Compound & System & Theory & Remark & Result \\
\hline
amorphous SrTiO3 & H on O's site & HSE06 hybrid DFT & this method missed its lab check; a learned potential made the glass & 1σ site-to-site variation in the vertical trap level above E$_V$, charge state change 0 to +1 0.24 eV \\
glassy Al$_{40}$O$_{60}$ & substitutional molybdenum impurity at the aluminum site & HSE06 hybrid DFT & this method missed its lab check; a learned potential made the glass & 1σ site-to-site variation in the vertical trap level above E$_V$, charge state change +3 to +2 0.31 eV; 1σ site-to-site variation in the vertical trap level above E$_V$, charge state change +2 to +1 0.26 eV; 1σ site-to-site variation in the vertical trap level above E$_V$, charge state change +1 to +2 0.53 eV; 1σ site-to-site variation in the vertical trap level above E$_V$, charge state change +1 to 0 0.54 eV; 1σ site-to-site variation in the vertical trap level above E$_V$, charge state change 0 to +1 0.29 eV; 1σ site-to-site variation in the vertical trap level above E$_V$, charge state change -1 to 0 0.55 eV \\
glassy Hf$_{12.5}$Al$_{25}$O$_{62.5}$ & hydrogen in an interstitial position & HSE06 hybrid DFT & this method missed its lab check; a learned potential made the glass; only 2 of 12 sites gave a value & 1σ site-to-site variation in the vertical trap level above E$_V$, charge state change 0 to -1 0.88 eV \\
glassy Ti$_{33.33}$O$_{66.67}$ & substitutional tungsten impurity at the titanium site & HSE06 hybrid DFT & this method missed its lab check; a learned potential made the glass & 1σ site-to-site variation in the vertical trap level above E$_V$, charge state change +1 to +2 0.17 eV; 1σ site-to-site variation in the vertical trap level above E$_V$, charge state change 0 to +1 0.30 eV \\
glassy In$_{40}$O$_{60}$ & nitrogen in an interstitial position & HSE06 hybrid DFT & this method missed its lab check; a learned potential made the glass; often inside a band & 1σ site-to-site variation in the vertical trap level above E$_V$, charge state change -2 to -3 0.16 eV \\
glassy Ge$_{33.33}$O$_{66.67}$ & substitutional arsenic impurity at the germanium site & HSE06 hybrid DFT & this method missed its lab check; a learned potential made the glass; often inside a band & 1σ site-to-site variation in the vertical trap level above E$_V$, charge state change 0 to -1 0.63 eV \\
glassy Ta$_{28.57}$O$_{71.43}$ & oxygen self-interstitial & HSE06 hybrid DFT & this method missed its lab check; a learned potential made the glass & 1σ site-to-site variation in the vertical trap level above E$_V$, charge state change +1 to 0 0.45 eV; 1σ site-to-site variation in the vertical trap level above E$_V$, charge state change -1 to -2 0.40 eV; 1σ site-to-site variation in the vertical trap level above E$_V$, charge state change -2 to -1 0.14 eV \\
amorphous InGaZnO$_4$ & indium-on-gallium antisite defect & HSE06 hybrid DFT & this method missed its lab check; a learned potential made the glass & 1σ site-to-site variation in the vertical trap level above E$_V$, charge state change +1 to 0 0.19 eV \\
glassy Si$_{42.86}$N$_{57.14}$ & fluorine in an interstitial position & HSE06 hybrid DFT & this method missed its lab check in oxides; a learned potential made the glass; only 2 of 6 sites gave a value & 1σ site-to-site variation in the vertical trap level above E$_V$, charge state change 0 to -1 0.08 eV \\
amorphous Al2SiO5 & electrons trapped by the film itself & HSE06 hybrid DFT & this method missed its lab check; a learned potential made the glass; HSE06 spreads holes too much in silica & 1σ site-to-site variation in the vertical trap level above E$_V$, charge state change -1 to 0 0.38 eV; 1σ site-to-site variation in the vertical trap level above E$_V$, charge state change -2 to -1 0.80 eV \\
glassy Hf$_{16.67}$Si$_{16.67}$O$_{66.67}$ & substitutional niobium impurity at the silicon site & HSE06 hybrid DFT & this method missed its lab check; a learned potential made the glass; only 3 of 6 sites gave a value; often inside a band & 1σ site-to-site variation in the vertical trap level above E$_V$, charge state change 0 to -1 0.12 eV \\
glassy Hf$_{33.33}$O$_{66.67}$ & substitutional rhenium impurity at the hafnium site & HSE06 hybrid DFT & this method missed its lab check; a learned potential made the glass & 1σ site-to-site variation in the vertical trap level above E$_V$, charge state change 0 to -1 0.26 eV; 1σ site-to-site variation in the vertical trap level above E$_V$, charge state change -1 to 0 0.65 eV \\
glassy Hf$_{18.18}$Si$_{18.18}$O$_{45.45}$N$_{18.18}$ & boron in an interstitial position & HSE06 hybrid DFT & this method missed its lab check in oxides; a learned potential made the glass & 1σ site-to-site variation in the vertical trap level above E$_V$, charge state change +2 to +3 0.88 eV; 1σ site-to-site variation in the vertical trap level above E$_V$, charge state change +2 to +1 0.31 eV \\
glassy Si$_{36.36}$O$_{45.45}$N$_{18.18}$ & substitutional iridium impurity at the silicon site & HSE06 hybrid DFT & this method missed its lab check in oxides; a learned potential made the glass; HSE06 spreads holes too much in silica; often inside a band & 1σ site-to-site variation in the vertical trap level above E$_V$, charge state change 0 to +1 0.49 eV; 1σ site-to-site variation in the vertical trap level above E$_V$, charge state change -1 to -2 0.67 eV \\
glassy Si$_{33.33}$O$_{66.67}$ & substitutional antimony impurity at the silicon site & HSE06 hybrid DFT & this method missed its lab check; a learned potential made the glass; HSE06 spreads holes too much in silica & 1σ site-to-site variation in the vertical trap level above E$_V$, charge state change +1 to 0 0.28 eV; 1σ site-to-site variation in the vertical trap level above E$_V$, charge state change 0 to +1 0.38 eV; 1σ site-to-site variation in the vertical trap level above E$_V$, charge state change 0 to -1 0.38 eV; 1σ site-to-site variation in the vertical trap level above E$_V$, charge state change -1 to 0 0.64 eV \\